Compound & Space group & Method & Result \\
\hline
Sr5As4 & #64 & r2SCAN & r2SCAN band gap without spin-orbit coupling 0.69 eV \\
ScAuGe & #189 & r2SCAN & solar absorptance of an opaque sample 48 %; visible transmittance T_vis at a film thickness of 10 nm 21 %; spectral width of the hyperbolic regime 0.00 eV; average interband contribution to Im(ε) in the 800–2500 nm range 27 \\
SrPdAl3 & #107 & r2SCAN & volume 20.9 Å³ per atom \\
Ba2Sn6Bi & #164 & r2SCAN & spectral width of the hyperbolic regime 0.00 eV; average interband contribution to Im(ε) in the 800–2500 nm range 49 \\